Computed values

single In adatom on Si(100)-(2×1), with one OH and one H on each dimer, and every OH on the same side of the row; transition-state theory on PBEsol with r2SCAN+rVV10's prefactor (remark: the same calculation in r2SCAN+rVV10 missed its lab check on barriers); surface-diffusion hop rate per path, second-lowest-barrier direction, 25 °C: 140 s⁻¹; surface-diffusion hop rate per path, second-lowest-barrier direction, 100 °C: 14000 s⁻¹; surface-diffusion hop rate per path, second-lowest-barrier direction, 250 °C: 2.6e+06 s⁻¹; surface-diffusion hop rate per path, second-lowest-barrier direction, 400 °C: 4.8e+07 s⁻¹